Calculated properties

RbNa3Ag8 in P3m1 (spin-orbit: if heavy) was studied in isotropic Eliashberg theory in r2SCAN, where its isotropic Eliashberg T_c (r2SCAN, SOC-corrected where applicable) equals 0.0 K.
Within isotropic Eliashberg theory in r2SCAN, Y2Rh3In5 in Cmc21 is found to have an isotropic Eliashberg T_c (r2SCAN, SOC-corrected where applicable) of 0.8 K.
Sc6Ru5 in Immm was studied in isotropic Eliashberg theory in r2SCAN, where its isotropic Eliashberg T_c (r2SCAN, SOC-corrected where applicable) equals 0.0 K.
Within isotropic Eliashberg theory in r2SCAN, NiZnAl4 in P4/mcc (spin-orbit: if heavy) is found to have an isotropic Eliashberg T_c (r2SCAN, SOC-corrected where applicable) of 0.7 K.
Y5Si3 in P63/mcm was studied in isotropic Eliashberg theory in r2SCAN, where its isotropic Eliashberg T_c (r2SCAN, SOC-corrected where applicable) equals 0.0 K.
Within isotropic Eliashberg theory in r2SCAN, Ti2Ga3Al in I-4m2 (spin-orbit: if heavy) is found to have an isotropic Eliashberg T_c (r2SCAN, SOC-corrected where applicable) of 0.0 K.
Within isotropic Eliashberg theory in r2SCAN, RhCu4 in I4/m is found to have an isotropic Eliashberg T_c (r2SCAN, SOC-corrected where applicable) of 0.0 K.
NbRhSi in Pnma was studied in isotropic Eliashberg theory in r2SCAN, where its isotropic Eliashberg T_c (r2SCAN, SOC-corrected where applicable) equals 0.0 K.
Within isotropic Eliashberg theory in r2SCAN, inverse perovskite La3InN is found to have an isotropic Eliashberg T_c (r2SCAN, SOC-corrected where applicable) of 0.0 K.
Within isotropic Eliashberg theory in r2SCAN, Sc3SiS2 in Immm is found to have an isotropic Eliashberg T_c (r2SCAN, SOC-corrected where applicable) of 0.0 K.
Within isotropic Eliashberg theory in r2SCAN, Zr6Ti12O in R-3m is found to have an isotropic Eliashberg T_c (r2SCAN, SOC-corrected where applicable) of 3.1 K.
Zr3Ru in P4/mmm was studied in isotropic Eliashberg theory in r2SCAN, where its isotropic Eliashberg T_c (r2SCAN, SOC-corrected where applicable) equals 2.6 K.
Within isotropic Eliashberg theory in r2SCAN, Ho3GeSe2 in Immm is found to have an isotropic Eliashberg T_c (r2SCAN, SOC-corrected where applicable) of 0.0 K.
NiSi2 in Fm-3m was studied in isotropic Eliashberg theory in r2SCAN, where its isotropic Eliashberg T_c (r2SCAN, SOC-corrected where applicable) equals 0.0 K.
BaAgGe in Imm2 was studied in isotropic Eliashberg theory in r2SCAN, where its isotropic Eliashberg T_c (r2SCAN, SOC-corrected where applicable) equals 0.0 K.
Within isotropic Eliashberg theory in r2SCAN, Pd2Si in I4/mmm is found to have an isotropic Eliashberg T_c (r2SCAN, SOC-corrected where applicable) of 0.0 K.
V3GaC in Cmcm was studied in isotropic Eliashberg theory in r2SCAN, where its isotropic Eliashberg T_c (r2SCAN, SOC-corrected where applicable) equals 1.8 K.
Within isotropic Eliashberg theory in r2SCAN, Sr3Nb4O12 in Im-3 is found to have an isotropic Eliashberg T_c (r2SCAN, SOC-corrected where applicable) of 0.0 K.
La2Cu2Cd in Cmmm was studied in isotropic Eliashberg theory in r2SCAN, where its isotropic Eliashberg T_c (r2SCAN, SOC-corrected where applicable) equals 2.5 K.
Within isotropic Eliashberg theory in r2SCAN, RuRhGa2 in Fm-3m (spin-orbit: if heavy) is found to have an isotropic Eliashberg T_c (r2SCAN, SOC-corrected where applicable) of 0.0 K.
Y4ZnS3 in R-3m (spin-orbit: if heavy) was studied in isotropic Eliashberg theory in r2SCAN, where its isotropic Eliashberg T_c (r2SCAN, SOC-corrected where applicable) equals 1.8 K.
Within isotropic Eliashberg theory in r2SCAN, Y3In5 in Cmcm is found to have an isotropic Eliashberg T_c (r2SCAN, SOC-corrected where applicable) of 0.1 K.
Within isotropic Eliashberg theory in r2SCAN, Nb8Fe in Fmmm is found to have an isotropic Eliashberg T_c (r2SCAN, SOC-corrected where applicable) of 5.0 K.
Within isotropic Eliashberg theory in r2SCAN, BaRh2Zn3 in Cmcm is found to have an isotropic Eliashberg T_c (r2SCAN, SOC-corrected where applicable) of 0.2 K.
Ti6GeC4As in P-6m2 was studied in isotropic Eliashberg theory in r2SCAN, where its isotropic Eliashberg T_c (r2SCAN, SOC-corrected where applicable) equals 0.0 K.
Ru5CuAl6 in Immm was studied in isotropic Eliashberg theory in r2SCAN, where its isotropic Eliashberg T_c (r2SCAN, SOC-corrected where applicable) equals 0.0 K.
Within isotropic Eliashberg theory in r2SCAN, La6Pd13Zn4 in Im-3m is found to have an isotropic Eliashberg T_c (r2SCAN, SOC-corrected where applicable) of 0.0 K.
Nb7Rh in R-3m was studied in isotropic Eliashberg theory in r2SCAN, where its isotropic Eliashberg T_c (r2SCAN, SOC-corrected where applicable) equals 1.0 K.
Within Eliashberg theory (on r2SCAN's linear response, with PBEsol's spin-orbit correction), Sr2Au3As in Imm2 (spin-orbit: if heavy) is found to have an isotropic Eliashberg T_c (r2SCAN, SOC-corrected where applicable) of 0.0 K, a superconducting transition temperature from anisotropic Eliashberg theory in r2SCAN, including any correction for spin-orbit coupling of 0.0 K, an EPC constant λ of 0.21, a logarithmic average phonon frequency ω_log of 9.5 meV, a Sommerfeld constant from r2SCAN with any spin-orbit coupling correction included of 3.57 mJ/(mol K²) and a λ_ep⟨(ħω)²⟩ in r²SCAN, including any correction for spin–orbit coupling of 31 meV².
Cu2TiAl in Fm-3m was studied in isotropic Eliashberg theory in r2SCAN, where its isotropic Eliashberg T_c (r2SCAN, SOC-corrected where applicable) equals 0.0 K.
Within isotropic Eliashberg theory in r2SCAN, hcp Mg (spin-orbit: if heavy) is found to have an isotropic Eliashberg T_c (r2SCAN, SOC-corrected where applicable) of 0.0 K.
La6ZnSi2 in Ama2 (spin-orbit: if heavy) was studied in isotropic Eliashberg theory in r2SCAN, where its isotropic Eliashberg T_c (r2SCAN, SOC-corrected where applicable) equals 7.7 K.